Calculated properties

Pb$_3$Nb$_2$ZrO$_9$ (space group #164) was studied in GAM, where its volume per atom equals 14.2 Å³/atom.